DFT results

CuPbH6 (space group R-3m, rhombohedral)
functional: DFT-HSE06
density of states within about 0.2 eV of the Fermi level: 0.133 states/eV per atom

SrIr3Al2 (space group P6/mmm), on the lattice of SrIr3Ga2
functional: DFT-PBEsol
remark: doubtful
density of states within about 0.2 eV of the Fermi level: 0.492 states/eV per atom

Ba2PtPdPb4 (space group Amm2), on the lattice of Ba2PtPdSn4
functional: DFT-PBEsol
density of states within about 0.2 eV of the Fermi level: 0.408 states/eV per atom

Fe5GaPb2 (space group I4/mmm, tetragonal)
functional: PBEsol+SOC
density of states within about 0.2 eV of the Fermi level: 0.987 states/eV per atom
largest spin moment on one atom: 2.506 μB
largest orbital moment on one atom, in size: 0.085 μB

SrAg2Si2 (space group I4/mmm, tetragonal), +1% biaxial strain in the (001) plane
functional: r2SCAN+D3(BJ)
density of states within about 0.2 eV of the Fermi level: 0.299 states/eV per atom

Fe4Co3Ni (space group I4/mmm), on the lattice of Fe4Ir3Ni
functional: SOGGA11
density of states within about 0.2 eV of the Fermi level: 1.275 states/eV per atom
spin polarisation near the Fermi level: -62.48 %
largest spin moment on one atom: 2.598 μB

RuNi6Cu (space group P4/mmm)
functional: OFR2
density of states within about 0.2 eV of the Fermi level: 1.412 states/eV per atom
spin polarisation near the Fermi level: -15.27 %
largest spin moment on one atom: 0.742 μB

Co4NiAl5 (space group P4/mmm, tetragonal)
functional: r2SCAN+rVV10
density of states within about 0.2 eV of the Fermi level: 0.517 states/eV per atom

Ti7Mo (space group P4/mmm, tetragonal)
functional: DFT-r2SCAN
density of states within about 0.2 eV of the Fermi level: 1.814 states/eV per atom

LaIr3Ni2 (space group P6/mmm, hexagonal)
functional: DFT-HSE06
density of states within about 0.2 eV of the Fermi level: 0.489 states/eV per atom

B8 beryllium telluride
functional: DFT-HSE06
density of states within about 0.2 eV of the Fermi level: 0.091 states/eV per atom

Na2Sc2As2O (space group I4/mmm), +1.2% uniaxial strain along [001]
functional: DFT-r2SCAN
density of states within about 0.2 eV of the Fermi level: 0.063 states/eV per atom
energy relative to the unstrained cell: 0.575 meV/atom
uniaxial stress, positive in tension: 0.853 GPa

Ga2Al2N3P (space group Cm, monoclinic)
functional: MS2
density of states within about 0.2 eV of the Fermi level: 0.025 states/eV per atom

HfNbMnFe (space group F-43m, cubic)
functional: PBEsol+SOC
density of states within about 0.2 eV of the Fermi level: 0.459 states/eV per atom

Sc2CuGa3 (space group P3m1, trigonal)
functional: r2SCAN+D3(BJ)-ATM
density of states within about 0.2 eV of the Fermi level: 0.198 states/eV per atom

Mn2Li3Au3 (space group Pmmm, orthorhombic)
functional: SOGGA11
remark: not the ground state; doubtful: it relaxed to a cell whose proportions differ from the given one's by over 8%
density of states within about 0.2 eV of the Fermi level: 0.548 states/eV per atom
spin polarisation near the Fermi level: -52.06 %
largest spin moment on one atom: 3.822 μB